DFT results

Task: estimate the r2SCAN result for defect stannite zinc thiogallate.
Answer: distance to the next valence band 0.00 eV

Task: estimate the r2SCAN result for LiClO4 (Pnma).
Answer: distance to the next valence band 0.00 eV

Q: What does r²SCAN+rVV10 give for C20H22Cl2N2O6PdS2 (P-1)?
A: The distance to the next valence band is 0.24 eV.

Task: estimate the r²SCAN+rVV10 result for C4H10N4O2 (C2/c).
Answer: distance to the next valence band 0.00 eV

Task: estimate the r2SCAN result for lithium barium orthosilicate (P63cm).
Answer: distance to the next valence band 0.00 eV

Q: What does r²SCAN+rVV10 give for C6H4Ag2N8 (Pna21)?
A: The distance to the next valence band is 0.00 eV.

Q: What does r2SCAN give for CrCa3N4 (Pmn21)?
A: The distance to the next valence band is 0.02 eV.

Task: estimate the r2SCAN result for BaGa2P4O14 (P-1).
Answer: distance to the next valence band 0.05 eV

Q: What does r2SCAN give for hexagonal bismuth(III) phosphate (P3121)?
A: The distance to the next valence band is 0.00 eV.

Q: What does r2SCAN give for Ta2Ca4O9 (P-3c1)?
A: The distance to the next valence band is 0.00 eV.

Q: What does r²SCAN+rVV10 give for CaNaBr2Cl (Cmcm)?
A: The distance to the next valence band is 0.17 eV.

Q: What does r2SCAN give for K3TbGe3O10H2 (Pnma)?
A: The distance to the next valence band is 0.00 eV.

Q: What does r²SCAN+rVV10 give for PdTlCsBr4 (Pmmm)?
A: The distance to the next valence band is 0.05 eV.

Task: estimate the r2SCAN result for NdCs3Sb2O6 (P-3m1).
Answer: distance to the next valence band 0.66 eV

Task: estimate the r2SCAN result for AgBF4 (Pnma).
Answer: distance to the next valence band 0.00 eV

Task: estimate the r²SCAN+rVV10 result for Bi2BeCs4 (R-3m).
Answer: distance to the next valence band 0.12 eV